Formula & Space group & Case & Method & Remark & Result \\
\hline
[Ru(NH$_{3}$)$_{4}$(OH)(H$_{2}$O)]+ in aqueous media & - & octahedral, singlet & ωB97M-V/SMD//B3LYP-D4 with no outer waters & - & orbital energy of the HOMO -7.167 eV; LUMO energy (may be a diffuse state) 0.684 eV; ΔG$_{solv}$ (implicit solvent) -301.1 kJ mol⁻¹; electric dipole moment with respect to the center of mass 10.04 D \\
peroxo defect of charge +2 arising from hole self-trapping in noncrystalline In-Zn oxide (In:Zn molar ratio 5:1) & - & on atoms within a few Å of an O site at the top of the valence band, originally bonded to Zn at 1.97 Å, Zn at 1.99 Å, In at 2.11 Å, In at 2.28 Å, Fermi level at the conduction band minimum, against the perfect film & HISS & a learned potential made the glass; not checked against measurements, and a related check on crystals missed; one site in one model & formation energy at charge +2 2.65 eV \\
Cl on O's site in a stack of orthorhombic Hf0.5Zr0.5O2 between TiN(111) electrodes with 5.6 more O per nm² & - & 1.6 Å from the electrode's outer plane at interface 2, at a site bonded to 3 Ti + 1 Zr, 6.3×10¹³ per cm² & HSE06 hybrid DFT & one site in one model; run without spin; not checked against measurements & defect formation energy at the electrode Fermi level, referenced to Cl$_{2}$ and O$_{2}$ molecules 4.10 eV \\
wurtzite AlN alloyed with Zn and Si at 16.7% and 16.7% of the cation sites, respectively & - & stress-free, one quasi-random Al32Zn8Si8N48 cell & DFT-LDA & the same calculation in r2SCAN+rVV10 missed its lab check & high-frequency dielectric constant perpendicular to the c axis 4.76; ion-clamped dielectric constant parallel to c 4.98 \\
gas-phase dissociation Mo(NtBu)(NMe2)2 → Mo(NMe2)2 + NtBu & - & - & r²SCAN-D4//ωB97X-D3(BJ) & not checked against measurements; a ground state's spin is unsure & bond dissociation energy at 0 K 4.44 eV \\
gaseous Mn(O2CH)2 & - & name: bis(formato)manganese & B2GP-PLYP-D3(BJ)//ωB97X-D3(BJ) & not checked against measurements & adiabatic ionization potential 9.05 eV \\
[Zn(C$_{2}$H$_{8}$N$_{2}$)$_{2}$(H$_{2}$O)$_{2}$]²⁺(aq) & - & octahedral, singlet, ligand bound by 4 amine N; ligand, in any protonation state: ethylenediamine & B3LYP-D4/C-PCM with 12 explicit outer waters & - & average bond distance between Zn and the amine N of the ligand 2.163 Å; average Zn–O$_{w}$ bond distance 2.253 Å; number of solute–outer water hydrogen bonds with the solute as donor 7; number of solute–outer water hydrogen bonds with the solute as acceptor 2 \\
the reaction MoO2(acac)* → MoO2* + acac* on Mo(110) & - & acac: acetylacetonate & harmonic transition-state theory on RPBE//rev-vdW-DF2 & the barrier may be too low, as DFT didn't follow the whole path; an earlier saddle may be higher & log10 k$_{fwd}$ (s⁻¹) at 200 °C 9.1; log10 k$_{fwd}$ (s⁻¹) at 300 °C 10.0; log10 k$_{fwd}$ (s⁻¹) at 400 °C 10.7; lg(k$_{rev}$/s⁻¹) at 300 °C, site-normalised, unit coverages 3.9 \\
amorphous HfO$_{2}$ with 6.7 OH/nm² & - & reaction Hacac → acac* + H* (by O-H scission; Hacac = acetylacetone (enol)), 1.19 nm² cell & optB88-vdW//r²SCAN+rVV10 & r2SCAN+rVV10 missed its lab check on barriers; one patch of a glass that a learned potential made & activation barrier relative to the adsorbed state 0.30 eV; E$_{TS}$ − E(separated reactants) -1.15 eV \\
bare W(110) surface & - & trimethylaluminium adsorbed on a full inhibitor layer of butanethiol (bound by BuSH → C4H9* + S* + ½ H2; 2.7 per nm²), less one molecule per cell,, 1.48 nm² cell & transition-state theory on rev-vdW-DF2//r²SCAN+rVV10 & not checked against measurements; with estimated vibrations & Arrhenius activation energy for molecular desorption (250 °C) 1.61 eV; lg(k$_{des}$/s⁻¹), molecular desorption, T = 150 °C 0.1; lg(k$_{des}$/s⁻¹), molecular desorption, T = 250 °C 3.8; lg(k$_{des}$/s⁻¹), molecular desorption, T = 350 °C 6.3 \\
metal-ferroelectric-metal stack of (001)-oriented P4mm BaTiO$_{3}$ and Ag(001) electrodes at zero bias & - & 17 cation planes thick, ending in BaO, fcc Ag strained to fit the film, abrupt single-domain model & RPBE on r²SCAN+rVV10 geometries & not checked against measurements; sensitive to the k-mesh & E$_{⊥}$ in the film (normal to the film plane, negative if opposing P) -2.4 MV/cm \\
one Ir atom on free-standing single-layer h-BN with one missing B atom, under 4% biaxial tensile strain & - & - & rev-vdW-DF2 on r²SCAN+rVV10 geometries & not checked against measurements; leaving the opening costs more & cross-layer diffusion barrier starting at the landing site 1.10 eV \\
amorphous indium zinc oxide with an atomic In:Zn ratio of 1:3 & - & O atom (bonded to 3 In and 1 Zn; 3.05 Å from the defect) at an O vacancy holding two H (charge +2; as one H on metal and a hydroxyl; the missing O was bonded to 1 In and 3 Zn; nearest metals Zn at 2.0 Å, Zn at 2.3 Å, Zn at 2.4 Å, In at 2.4 Å and Zn at 3.2 Å) & HSE06 on r²SCAN geometries & such values missed their lab check; a learned potential made the glass & ¹⁷O C_Q 3.07 MHz \\
monoclinic hafnium zirconate (HfZrO$_{4}$) & No. 7 & oxygen vacancy (V$_{\mathrm{O}}$), on the O site with 2 Hf + 2 Zr neighbours at a mean 2.19 Å, net spin 1 μB at charge +1 and 0 μB at charge 0, in a metastable form at charge +1 & r2SCAN meta-GGA & the host also self-traps holes; such barriers missed their lab check, and real ones can be far lower & classical barrier to hole trapping by the defect in charge state 0, from configuration-coordinate curves 1.37 eV; ΔE$_{b}$ for h⁺ capture (Marcus), initial charge state 0 1.33 eV \\
gas-phase dissociative ionization e⁻ + PtMe → Pt + CH3⁺ + 2 e⁻ & - & - & PBE0-D3(BJ)//ωB97X-D3(BJ) & not checked against measurements; a ground state's spin is unsure & thermodynamic threshold (T = 0 K) 12.96 eV \\
Si(100)-(2×1), with one H on each dimer atom & - & band of the rock of CH3 bonded to C (mixed with the C-C stretch of CH2 bonded to C and Si; wag of CH2 bonded to C and Si; the highest in wavenumber of 3 such; one mode per cell) at the reacting site after the step Si-H* + Si(nPr)Cl3 → Si-Si(nPr)Cl2* + HCl, 1.2 nm² cell & DFT (PBEsol) & the product may have lower forms & harmonic vibrational wavenumber ν̃ 1059 1/cm \\
SiC & P63mc & Al on Si's site at the Si core of the basal 90° Shockley partial, 4H polytype, Burgers vector 1/3⟨1-100⟩, line along ⟨11-20⟩, glide plane (0001), core structure: glide set, with the double-period reconstruction, one defect per 12.3 Å of line & HSE06 on r²SCAN geometries & the same calculation in r2SCAN missed its lab check in Si & defect–dislocation interaction energy at defect charge q = -1, with attraction counted as positive 0.59 eV \\
gas-phase reaction Ga(CF3)Cl2 → Ga(CF3)Cl + Cl & - & - & ωB97M-V//PBE0-D3(BJ) & not checked against measurements & reaction enthalpy for bond cleavage at 298 K 409.3 kJ mol⁻¹; free energy change ΔG for the reaction at 298 K, 1 bar 370 kJ mol⁻¹; free energy change ΔG for the reaction at 500 K, 1 bar 343 kJ mol⁻¹; free energy change ΔG for the reaction at 700 K, 1 bar 316 kJ mol⁻¹ \\
SiH2Cl2 adsorbed on bare TiN(100) & - & coverage 0.86 per nm², intact & r²SCAN+rVV10 & at best metastable, as a reacted form is lower in r2SCAN+rVV10 & total Bader charge summed over the adsorbate atoms, net of nuclear charge -0.02 e; ΔΦ 0.68 eV \\
unsupported 4-cation-layer slab model of the rutile (P42/mnm) GeO$_{2}$ (110) surface & - & 2×1 cell, with 4 H2O taken up on each face per 36 Å² cell & r²SCAN+rVV10 & not checked against measurements; some molecules are loosely bound and turn easily; sensitive to the arrangement of H; the k-mesh can miss a band edge & electron affinity E$_{vac}$ − E$_{C}$ (bulk E$_{C}$, avg. of both faces) 3.87 eV \\
electron-induced breakup of a free (SiF$_{3}$)$_{2}$O molecule into structurally rearranged SiF$_{3}$OSiF$_{2}$⁺, a neutral fluorine atom and 2 outgoing electrons & - & parent molecule: hexafluorodisiloxane & B2GP-PLYP-D3(BJ)//ωB97X-D3(BJ) & not checked against measurements & thermodynamic threshold (T = 0 K) 15.35 eV \\
HNEtMe adsorbed on hydroxylated α-Al2O3(0001), with 15.3 bridging OH per nm² & - & coverage 0.73 per nm², intact & rev-vdW-DF2//r²SCAN+rVV10 & not checked against measurements & ΔE$_{ads}$ (negative means binding) -0.64 eV \\
hydroxylated m-ZrO$_{2}$($\bar{1}$11) with 4.5 bridging OH/nm² & - & reaction O-H* + Ru(EtCp)(NC4H4) → O-Ru(EtCp)* + pyrrole (Ru(EtCp)(NC4H4) = (ethylcyclopentadienyl)(pyrrolyl)ruthenium), 1.33 nm² cell, gas at 10 Pa & transition-state theory on ωB97M-V//r²SCAN+rVV10 & r2SCAN+rVV10 missed its lab check on sticking probabilities; a higher saddle may lie on the way; a lower path may exist & log10 of the site-normalised net rate (s⁻¹) at 150 °C, parallel reactions not considered -8.3; log10 of the site-normalised net rate (s⁻¹) at 250 °C, parallel reactions not considered -4.1; log10 of the site-normalised net rate (s⁻¹) at 350 °C, parallel reactions not considered -2.2; log10 of the site-normalised net rate (s⁻¹) at 450 °C, parallel reactions not considered -1.9 \\
amorphous SiO$_{2}$ with 4.1 OH/nm² & - & reaction EtSH → SEt* + H* (by S-H scission, opening one of the surface's Si-O bonds; EtSH = ethanethiol), 1.45 nm² cell & optB88-vdW//r²SCAN+rVV10 & not checked against measurements; one patch of a glass that a learned potential made; the slab has a lower form & ΔE$_{rxn}$ (separated reactants → adsorbed products) -0.06 eV \\